According to LAK on r²SCAN geometries, a Zn atom (bonded to 5 O; to 4 O without the defect; 2.58 Å from the defect) at interstitial H (charge -1; as a hydroxyl; nearest metals Ga at 2.6 Å, Zn at 2.6 Å, Ga at 2.7 Å, Zn at 2.7 Å and In at 3.0 Å) in amorphous InGaZnO4 (cooled at 270 K/ps) (remark: such values missed their lab check; a learned potential made the glass; it may ionize in a larger cell; metals trap two of the electrons, and in HSE06 such forms are almost never as stable as charge +1; includes a lasting rearrangement of the glass) has a quadrupole coupling C_Q of ⁶⁷Zn of -21.4 MHz.
According to r²SCAN with semicore states, a Zn atom (bonded to 4 O at 1.90 to 2.06 Å) in amorphous InGaZnO_x (In/Ga/Zn molar ratio 2/1/3) (quenched structure 2, no defects) (remark: such values missed their lab check; a learned potential made the glass) has a quadrupole coupling C_Q of ⁶⁷Zn of -23.6 MHz.
At the HSE06 on r²SCAN geometries level, a Zn atom (with a share of the trapped electrons; neighbours O at 1.88, 1.99 and 2.09 Å; nearest metal Zn at 2.49 Å; 1.83 Å from the defect) at an O vacancy (charge 0; the missing O was bonded to 1 Ga and 3 Zn; nearest metals Zn at 1.3 Å, Zn at 1.6 Å, Zn at 1.8 Å, Ga at 2.3 Å and Zn at 3.3 Å) in amorphous Ga-Zn oxide (Ga:Zn = 1:5) (remark: such values missed their lab check; a learned potential made the glass) shows a quadrupole coupling C_Q of ⁶⁷Zn of -15.0 MHz and a field-gradient asymmetry η of 0.54.
At the r2SCAN level, a Zn atom (bonded to 4 O; to 3 O without the defect; 3.60 Å from the defect) at interstitial H (charge -1; as H on metal; nearest metals Ga at 1.6 Å, Zn at 2.1 Å, Zn at 3.0 Å, In at 3.2 Å and Zn at 3.3 Å) in amorphous InGaZnO_x (In/Ga/Zn molar ratio 1/1/2) (remark: such values missed their lab check; a learned potential made the glass; usually not the lowest form at this charge; includes a lasting rearrangement of the glass; the sign means little, as η is near 1) shows a quadrupole coupling C_Q of ⁶⁷Zn of 22.4 MHz and a field-gradient asymmetry η of 0.95.